Computed values

According to DFT-HSE06, cubic NaO12Pb4Ta3 (space group Im-3m) has a mass per unit volume of 9.708 g/cm^3, an average distance from each atom to its closest neighbor of 2.149 Å, a lattice constant a of 8.157 Å and an average of the 12 shortest interatomic distances from the Pb site of 2.886 Å. According to DFT-PBEsol, tetragonal Al2MnRh3 (space group P4/mmm) (remark: not the ground state) has a mass per unit volume of 8.702 g/cm^3, an average distance from each atom to its closest neighbor of 2.566 Å, a lattice constant a of 2.985 Å, a lattice constant c of 8.946 Å and a first-shell ⟨d⟩ at the Rh site of 2.720 Å. At the DFT-r2SCAN level, tetragonal NiTi8 (space group I4/mmm) shows a mass per unit volume of 5.043 g/cm^3, an average distance from each atom to its closest neighbor of 2.715 Å, a lattice constant a of 9.780 Å, a lattice constant c of 3.041 Å and a first-shell ⟨d⟩ at the Ti site of 2.892 Å. According to DFT-r2SCAN, HfNbLiCuSn4 (space group Pmm2) has a mass per unit volume of 8.732 g/cm^3, an average distance from each atom to its closest neighbor of 2.779 Å, a lattice constant a of 4.078 Å, a b lattice parameter of 4.086 Å, a lattice constant c of 9.321 Å and an average of the 12 shortest interatomic distances from the Nb site of 3.053 Å. At the DFT-HSE06 level, rhombohedral CaLu2O6Zr (space group R3) shows a mass per unit volume of 6.977 g/cm^3, an average distance from each atom to its closest neighbor of 2.147 Å, a lattice constant a of 5.645 Å, a lattice constant c of 14.93 Å and an average of the 6 shortest interatomic distances from the Lu site of 2.249 Å. According to DFT-r2SCAN, tetragonal ordered CaZr0.5Ti0.5O3 (space group P4/mmm) has a mass per unit volume of 4.097 g/cm^3, an average distance from each atom to its closest neighbor of 2.113 Å, a lattice constant a of 4.009 Å, a lattice constant c of 7.951 Å and an average of the 12 shortest interatomic distances from the Ca site of 2.828 Å. At the DFT-HSE06 level, cubic BaH6Si (space group Fm-3m) shows a mass per unit volume of 2.064 g/cm^3, an average distance from each atom to its closest neighbor of 1.703 Å, a lattice constant a of 8.201 Å and a first-shell ⟨d⟩ at the H site of 1.587 Å. According to DFT-PBEsol, tetragonal CoPd2Re (space group I4/mmm) has a mass per unit volume of 14.38 g/cm^3, an average distance from each atom to its closest neighbor of 2.597 Å, a lattice constant a of 3.673 Å, a lattice constant c of 7.841 Å and an average of the 12 shortest interatomic distances from the Re site of 2.657 Å. At the rev-vdW-DF2 level, monoclinic Se6VW2 (space group C2/m) shows a mass per unit volume of 7.827 g/cm^3, an average distance from each atom to its closest neighbor of 2.511 Å, a lattice constant a of 16.31 Å, a b lattice parameter of 3.306 Å, a lattice constant c of 7.552 Å and a β (conventional cell) of 111.6 degrees. According to DFT-PBEsol, tetragonal NiPd2Sc (space group P4/mmm) (spins alternating (110) planes) has a mass per unit volume of 9.159 g/cm^3 and an average distance from each atom to its closest neighbor of 2.712 Å. At the DFT-PBEsol level, trigonal Ag2Au3Cu4Sn3 (space group P3m1) shows a mass per unit volume of 11.72 g/cm^3, an average distance from each atom to its closest neighbor of 2.686 Å, a lattice constant a of 4.568 Å, a lattice constant c of 11.11 Å and an average of the 14 shortest interatomic distances from the Au site of 3.008 Å. According to DFT-r2SCAN, rhombohedral Hg5Se3Te4Zn2 (space group R3m) has a mass per unit volume of 7.212 g/cm^3, an average distance from each atom to its closest neighbor of 2.671 Å, a lattice constant a of 4.438 Å, a lattice constant c of 76.16 Å and an average of the 4 shortest interatomic distances from the Hg site of 2.748 Å. At the DFT-PBEsol level, Mn2AlIn (space group P4/mmm) shows a mass per unit volume of 7.166 g/cm^3, an average distance from each atom to its closest neighbor of 2.671 Å, a lattice constant a of 4.489 Å, a lattice constant c of 2.894 Å and an average of the 8 shortest interatomic distances from the In site of 2.671 Å. According to DFT-r2SCAN, cubic NbNi2 (space group Fd-3m) (+1.6% biaxial strain in the (001) plane) has a mass per unit volume of 9.030 g/cm^3, an average distance from each atom to its closest neighbor of 2.506 Å, a shortest Ni nearest-neighbour distance of 2.379 Å, a longest Ni bond length in the first coordination shell of 2.418 Å and a relative change in the (001) interplanar spacing of -1.698 %. According to DFT-r2SCAN, trigonal ordered Cd3BeSe2.5Te1.5 (space group P3m1) has a mass per unit volume of 5.416 g/cm^3, an average distance from each atom to its closest neighbor of 2.546 Å, a lattice constant a of 4.274 Å, a lattice constant c of 28.49 Å and an average of the 4 shortest interatomic distances from the Be site of 2.475 Å. According to DFT-PBEsol, tetragonal Al2NiRh2Ru3 (space group P4/mmm) has a mass per unit volume of 9.949 g/cm^3, an average distance from each atom to its closest neighbor of 2.579 Å, a lattice constant a of 2.719 Å, a lattice constant c of 14.03 Å and an average of the 12 shortest interatomic distances from the Rh site of 2.686 Å.